Calculated properties

When hexagonal Sc4GeC2As (space group P-6m2, hexagonal) is calculated with r²SCAN, the permittivity at 633 nm (ε1) is 1.2 and the permittivity at 633 nm (ε2) is 17. We ran r²SCAN on orthorhombic Au2Pt4Pd (space group Cmmm, orthorhombic) and found that its permittivity at 633 nm (ε1) is -17 and its permittivity at 633 nm (ε2) is 20. When cubic AuCa6Sr2 (space group Fm-3m, cubic) is calculated with r²SCAN, the permittivity at 633 nm (ε1) is -8.9 and the permittivity at 633 nm (ε2) is 6.3. We ran r²SCAN on tetragonal Sn3Y2Sb (space group I41/amd, tetragonal) and found that its permittivity at 633 nm (ε1) is -2.6 and its permittivity at 633 nm (ε2) is 17. We ran r²SCAN on tetragonal AlZn4 (space group I4/m, tetragonal) and found that its permittivity at 633 nm (ε1) is -31 and its permittivity at 633 nm (ε2) is 4.4. We ran r²SCAN on cubic CuRh2V (space group Fm-3m, cubic) and found that its permittivity at 633 nm (ε1) is 8.0 and its permittivity at 633 nm (ε2) is 48. When trigonal Fe5Ge (space group P-3m1, trigonal) is calculated with r²SCAN, the permittivity at 633 nm (ε1) is -5.6 and the permittivity at 633 nm (ε2) is 17. When rhombohedral AlZn16Sc2 (space group R3m, rhombohedral) is calculated with r²SCAN, the permittivity at 633 nm (ε1) is 3.1 and the permittivity at 633 nm (ε2) is 30. We ran r²SCAN on Zr6CBi (space group R-3) and found that its permittivity at 633 nm (ε1) is 4.5 and its permittivity at 633 nm (ε2) is 21. We ran r2SCAN+rVV10 on tetragonal Bi2Pt2Sr (space group P4/nmm, tetragonal) and found that its permittivity at 633 nm (ε1) is -3.0 and its permittivity at 633 nm (ε2) is 17. When orthorhombic PtIrMo2 (space group Pmm2, orthorhombic) is calculated with r²SCAN, the permittivity at 633 nm (ε1) is 15 and the permittivity at 633 nm (ε2) is 30. When Pd12AuSn3 (space group P4/mmm) is calculated with r²SCAN, the permittivity at 633 nm (ε1) is -7.7 and the permittivity at 633 nm (ε2) is 23.